Simulation summary

| crystal | symmetry | case | theory | remark | result |
|---|---|---|---|---|---|
| Zn3S2Se | Cmc2_1, no. 36 | - | hybrid DFT (HSE06) | - | calculated widest gap near the Fermi level 3.056 eV; calculated gap between filled and empty levels 3.056 eV |
| Mn2Hg5 | - | film, in (100) orientation,, about 10 Å thick | PBEsol+DMFT | - | largest lasting moment of a d shell in the paramagnet 3.732 μB; largest instantaneous moment of a d shell 3.800 μB |
| BaTa2O6 | P-31m, no. 162 | - | DFT (PBEsol) | doubtful | electron effective mass 1.89 electron masses |
| Ba3Mg2 | P4/mmm, no. 123 | (101) slab, 4.2 Å film | DFT (LDA) | - | density of states within about 0.2 eV of the Fermi level 1.189 states/eV per atom |